* La2ScAlO6 (Fm-3m): LAK calculated smallest direct gap 3.715 eV